| compound | symmetry | method | B0 [GPa] | shear modulus G [GPa] | tensile modulus [GPa] |
|---|---|---|---|---|---|
| Ba2MnSi2O7Cl | P4bm, No. 100 | DFT-r2SCAN | 100 | 56 | 142 |